DFT results

InP, (110) film, about 12 Å thick by PBE → IP 5.2 eV
AsCe2N in R-3m, (11-20)-oriented surface, thickness t = 7.5 Å by PBEsol → surface formation energy 1.3 J/m^2
MgNi in Pm-3m, (110)-oriented surface, thickness t = 8.5 Å by PBEsol → surface formation energy 1.3 J/m^2
TiTaSi4 in F222, V substituting for Ti, 1 in 6 by r2SCAN → DOS within ~0.4 eV of EF 0.286 states/eV per atom
Mo3TlTe3 in P63/m, (0001) surface, 6.8 Å film by PBEsol → average nearest-neighbor distance 2.762 Å, geometric slab thickness excluding atomic radii 4.741 Å, minimum interatomic distance 2.433 Å
FeCoB in Pbcm by PBE → total magnetic moment per atom 1.0 μB/atom
HfS3SeSn in P3m1, neutral tin self-interstitial (Sn_i), 24-site supercell, all Δμ = 0 relative to the elemental phases by PET-OMat-S+D3(BJ) (machine-learned potential) → defect formation enthalpy ΔHf 1.1 eV
α-Zr in P63/mmc, (10-11) surface, 12.1 Å film by LDA → surface formation energy 1.8 J/m^2 [experimental value: Zr (α (hcp), P63/mmc): mean surface energy = 1.9 J/m²]
rocksalt lead selenide, (001)-oriented surface, thickness t = 15.4 Å by WC → IP 4.4 eV
CoFe4Ni5Ru2 in I4mm by PBEsol → atomic volume 11 Å³ per atom
L12 Pt3V, (111)-oriented surface, thickness t = 4.5 Å by LDA (VWN) → DOS within ~0.2 eV of EF 0.995 states/eV per atom, maximum atom-resolved spin moment 0.000 μB
GaP in R-3m, neutral Ga-on-P antisite, 28-atom cell by PBE (remark: doubtful) → total spin magnetic moment of the cell 0.104 μB, maximum atom-resolved spin moment 0.014 μB
MgS3Te3Zn5 in Pm, neutral zinc vacancy (V_Zn) (site 5 of 5), periodic cell with 24 atoms by r2SCAN → average displacement of first-nearest-neighbor atoms away from the defect site -0.136 Å, largest atomic shift in the host crystal 0.201 Å
FeNi3 in I4/mmm, (100)-oriented surface, thickness t = 3.5 Å by PBE → surface formation energy 2.2 J/m^2
MnP2O6 (manganese(II) metaphosphate) in P-31m by MACE-MPA-0 (machine-learned potential) → shear modulus (VRH average) 89.36 GPa, modulus of elasticity (Hill average) 225.8 GPa, C11 369.9 GPa, C12 113.2 GPa, C13 62.99 GPa, C33 252.6 GPa
Al4P3As in R3m, In substituting for Al (site 3 of 4), 1 in 16 by PBEsol (remark: doubtful: it includes the strain energy of another functional's geometry) → energy of substitution 0.8 eV